crystal; theory; remark; hole barrier from the lower sheet into the upper [eV]
HfSSe/MoSeTe vdW heterojunction; r2SCAN+rVV10 with HSE06 band edges; "unreliable, as it has next to no gap; this method failed a lab check: barrier for holes"; 1.10
HfS2 on WTe2; r2SCAN+rVV10 with HSE06 band edges; "unreliable, as it has next to no gap; this method failed a lab check: barrier for holes"; 2.01
BiOBr/MoO3 vdW heterojunction; r2SCAN+rVV10 with HSE06 band edges; this method failed a lab check: barrier for holes; -1.68
In2Se3-tet/GaS vdW heterojunction; r2SCAN+rVV10 with HSE06 band edges; this method failed a lab check: barrier for holes; -1.33
MgAl2S4/HfNBr vdW heterojunction; r2SCAN+rVV10 with HSE06 band edges; this method failed a lab check: barrier for holes; -1.05
In2Se3-oct on PtSe2; r2SCAN+rVV10 with HSE06 band edges; this method failed a lab check: barrier for holes; 0.941
ZrSeS/WS2 vdW heterojunction; r2SCAN+rVV10 with HSE06 band edges; this method failed a lab check: barrier for holes; 0.358
PtTe2/MoSe2 vdW heterojunction; r2SCAN+rVV10 with HSE06 band edges; this method failed a lab check: barrier for holes; -0.990
MgAl2S4/ZrS2 vdW heterojunction; r2SCAN+rVV10 with HSE06 band edges; this method failed a lab check: barrier for holes; -1.04
GaSe/WSSe vdW heterojunction; r2SCAN+rVV10 with HSE06 band edges; this method failed a lab check: barrier for holes; 1.11
MoTeSe/ZrSSe vdW heterojunction; r2SCAN+rVV10 with HSE06 band edges; this method failed a lab check: barrier for holes; -0.504
ZrSe2/MoTe2 vdW heterojunction; r2SCAN+rVV10 with HSE06 band edges; this method failed a lab check: barrier for holes; 0.768
PbI2/BiOBr vdW heterojunction; r2SCAN+rVV10 with HSE06 band edges; this method failed a lab check: barrier for holes; -1.14
MoS2/MoTeSe vdW heterojunction; r2SCAN+rVV10 with HSE06 band edges; this method failed a lab check: barrier for holes; 0.459
HfSe2/MoSe2 vdW heterojunction; r2SCAN+rVV10 with HSE06 band edges; this method failed a lab check: barrier for holes; 0.244
ZrSSe on PtSTe; r2SCAN+rVV10 with HSE06 band edges; "unreliable, as it has next to no gap; this method failed a lab check: barrier for holes"; 1.12